DFT results

TiN(001)–amorphous ZrO2–TiN(001) junction, model's 40 O atoms bonded to three Zr in the amorphous ZrO2 in a stack
functional: PBEsol on r2SCAN geometries
remark: atoms' shifts narrowly missed their lab check; one small model of the interface; the stack has a lower, rebuilt form; the shift's zero is unsure by a few tenths of an eV
avg. initial-state O 1s BE shift vs. the mean BE in a-ZrO2, 3–5.5 Å from the metal: -0.02 eV
minimum initial-state ΔEB(O 1s) relative to the mean EB at 3–5.5 Å from the metal in amorphous ZrO2: -0.33 eV
highest initial-state O 1s chemical shift referenced to the mean peak position in amorphous ZrO2 between 3 and 5.5 Å from the metal: 0.25 eV

amorphous oxide with a metal composition of In:Ga:Zn = 2:2:1, 12 O atoms (those within 4 Å of the defect) at interstitial H (charge -1; as H on metal; nearest metals In at 1.9 Å, In at 2.0 Å, Ga at 2.8 Å, Ga at 3.0 Å and In at 3.3 Å)
functional: DFT-r2SCAN
remark: not checked against measurements; a learned potential made the glass; usually not the lowest form at this charge; without the cell's charged background, about 0.2 eV higher per unit of positive charge
average initial-state O 1s core-level binding energy shift relative to the same atoms in the defect-free structure: -0.09 eV

glassy InGaZnO4, 17 O atoms (those within 4 Å of the defect) at an O vacancy holding one H (charge -1; as H on metal; the missing O was bonded to 2 Ga and 1 Zn; nearest metals Zn at 1.6 Å, Ga at 1.8 Å, Ga at 1.9 Å, Zn at 3.2 Å and In at 3.3 Å)
functional: DFT-r2SCAN
remark: not checked against measurements; a learned potential made the glass; it may ionize in a larger cell; metals trap two of the electrons, and in HSE06 such forms are almost never as stable as charge +1; without the cell's charged background, about 0.2 eV higher per unit of positive charge
average initial-state O 1s core-level binding energy shift relative to the same atoms in the defect-free structure: -0.05 eV

amorphous oxide with a metal composition of In:Ga:Zn = 3:1:1, 11 non-hydroxyl O atoms (those within 4 Å of the defect) at interstitial H (charge +1; as a hydroxyl; nearest metals Ga at 2.6 Å, In at 2.6 Å, In at 2.6 Å, In at 3.0 Å and Zn at 3.2 Å)
functional: DFT-r2SCAN
remark: not checked against measurements; a learned potential made the glass; without the cell's charged background, about 0.2 eV higher per unit of positive charge
average initial-state O 1s core-level binding energy shift relative to the same atoms in the defect-free structure: 0.15 eV

amorphous In-Ga-Zn oxide (In:Ga:Zn = 5:1:3), 14 O atoms (those within 4 Å of the defect) at an O vacancy (charge 0; the missing O was bonded to 1 Ga and 2 Zn; nearest metals Ga at 1.6 Å, Zn at 1.7 Å, Zn at 1.8 Å, In at 3.0 Å and Ga at 3.4 Å)
functional: DFT-r2SCAN
remark: not checked against measurements; a learned potential made the glass
average initial-state O 1s core-level binding energy shift relative to the same atoms in the defect-free structure: -0.04 eV

amorphous oxide with a metal composition of In:Ga:Zn = 4:1:1, 12 non-hydroxyl O atoms (those within 4 Å of the defect) at interstitial H (charge -1; as a hydroxyl; nearest metals In at 2.3 Å, Zn at 2.4 Å, In at 2.6 Å, In at 2.7 Å and In at 3.4 Å)
functional: DFT-r2SCAN
remark: not checked against measurements; a learned potential made the glass; it may ionize in a larger cell; metals trap two of the electrons, and in HSE06 such forms are almost never as stable as charge +1; includes a lasting rearrangement of the glass; without the cell's charged background, about 0.2 eV higher per unit of positive charge
average initial-state O 1s core-level binding energy shift relative to the same atoms in the defect-free structure: -0.13 eV

amorphous indium-gallium oxide (1:1 In:Ga), 11 O atoms (those within 4 Å of the defect) at an O vacancy (charge 0; the missing O was bonded to 3 In; nearest metals In at 1.7 Å, In at 1.9 Å, In at 2.6 Å, Ga at 3.4 Å and Ga at 3.5 Å)
functional: DFT-r2SCAN
remark: not checked against measurements; a learned potential made the glass
average initial-state O 1s core-level binding energy shift relative to the same atoms in the defect-free structure: 0.05 eV

amorphous oxide with a metal composition of In:Ga:Zn = 1:3:6, 11 O atoms (those within 4 Å of the defect) at an O vacancy (charge 0; the missing O was bonded to 1 Ga and 3 Zn; nearest metals Zn at 2.1 Å, Zn at 2.1 Å, Zn at 2.5 Å, Ga at 2.6 Å and Ga at 3.1 Å)
functional: DFT-r2SCAN
remark: not checked against measurements; a learned potential made the glass
average initial-state O 1s core-level binding energy shift relative to the same atoms in the defect-free structure: -0.05 eV